* cubic cesium bismuth oxide CsBiO3 in Pm-3m, cubic: DFT (PBEsol) crystal density 7.943 g/cc, mean nearest-neighbor separation 2.348 Å, lattice constant a 4.336 Å, average Cs-site bond length (12 nearest neighbors) 3.066 Å